## In$_{3}$ScAl$_{2}$N$_{6}$ (P31m, trigonal), [11-20] axis strained uniaxially by -1.6%
HSEsol results
calculated band gap: 2.17 eV

## Sr$_{2}$HfSnO$_{6}$ (C2/m, monoclinic), biaxially strained by +1% in the (001) plane
MACE-MPA-0 (machine-learned potential) results
elastic strain energy: 2.320 meV per atom
mean in-plane stress σ$_{∥}$ (positive = tensile): 2.681 GPa

## TiZr2TaSe8 (C2/m), -1.5% biaxial strain in the (100) plane
PBE+D3(BJ) results
atomic volume: 21.9 Å³/atom

## PtPdSi$_{2}$ (Pmc2$_{1}$, orthorhombic), under +4.5% shear between [010] and [100]
PET-OMAD-S (machine-learned potential) results
elastic strain energy: 6.993 meV per atom
tangential stress: 3.431 GPa